Crystal	Space group	Functional	Remark	Result
AlN₂Nb	#141	SG4	-	calculated band gap E_g 0.00 eV
Mg₃RuZr₂	#123	r2SCAN+SOC	-	DOS within ~0.2 eV of E_F 0.886 states/eV per atom
B₂InN₄Sc	#121	r2SCAN	-	calculated band gap E_g 2.53 eV
Cr₂Ti	#227	MACE-MPA-0 (machine-learned potential)	-	ΔH_f -0.11 eV per atom
GaInN₂	#115	N12	-	cell volume per atom 13.2 Å³/atom
CuNaSe	#187	SevenNet-l3i5 (machine-learned potential)	-	bulk elastic modulus 41 GPa
InN₄ScY₂	#65	PBEsol	doubtful	ε(0) 97.3
Ag₃Te₄V	#215	r2SCAN	-	hole effective mass (harmonic mean over directions) 0.463 mₑ; G_VRH 8.43 GPa; VRH Young's modulus 22.22 GPa; elastic stiffness coefficient c11 35.65 GPa; elastic stiffness coefficient c12 12.56 GPa; elastic stiffness coefficient c44 6.82 GPa